First-principles data

## beta1-trinickel silicide
DFT (r2SCAN) results
work of adhesion Wad on Mg(0001) (r2SCAN): 2.37 J m⁻²
specific interfacial energy in contact with magnesium (0001) using the r2SCAN functional: 0.40 J m⁻²
wetting ratio Wad/2γ with Mg(0001) (r²SCAN): 1.94